First-principles data

* H2O2 on the Ti-ended clean TiN(111) slab, coverage 1.08 per nm², reacted: split into 2 × OH (on Ti), 1 O-O bond opened: r2SCAN+rVV10 (remark: the slab's magnetism is unchecked; the slab's magnetism is probably much exaggerated) d_min(O_ads-Ti_surf) 2.11 Å
* H2O adsorbed on the clean Ti(0001) surface, coverage 0.84 per nm², intact: r2SCAN+rVV10 (remark: the slab's magnetism is unchecked; the slab's magnetism is probably much exaggerated; at best metastable, as a reacted form is lower in r2SCAN+rVV10) d_min(O_ads-Ti_surf) 2.21 Å, largest Δr(O–H) upon adsorption 0.009 Å
* EtOH adsorbed on bare C54-TiSi2(001), coverage 0.64 per nm², intact: r2SCAN+rVV10 (remark: the thin slab distorts; the surface is metastable, as it has a lower form) d_min(O_ads-Ti_surf) 2.13 Å, largest Δr(C–O) upon adsorption 0.023 Å
* EtOH adsorbed on chlorinated rutile TiO2(110), with 2.6 terminal Cl and 2.6 bridging Cl per nm², coverage 0.87 per nm², intact: r2SCAN+rVV10 d_min(O_ads-Ti_surf) 2.07 Å, shortest H···Cl hydrogen-bond distance (adsorbate O-H donor) 2.10 Å, largest Δr(O–H) upon adsorption 0.024 Å, largest Δr(C–O) upon adsorption 0.022 Å